Calculated properties

- diamond (Fd-3m) with In on 1.56% of the C sites (2.8×10²¹ cm⁻³), periodic array of neutral dopants, at the undoped r2SCAN lattice, no spin-orbit coupling: LAK on r2SCAN geometries (remark: not checked against measurements; the valence band edge is ill-defined) computed Ē_IB,maj − E_VBM of the lowest in-gap impurity band 0.26 eV, computed bottom of the lowest majority-spin dopant-induced band in the gap, with respect to the VBM -0.01 eV, computed upper edge of the lowest majority-spin in-gap impurity band above the VBM 1.08 eV, degree of filling of the lowest majority-spin impurity band in the forbidden gap 100 %, In site-projected fraction of the lowest majority-channel impurity band in the gap 27 %, In-neighbor weight of the lowest impurity band in the majority-spin gap 38 %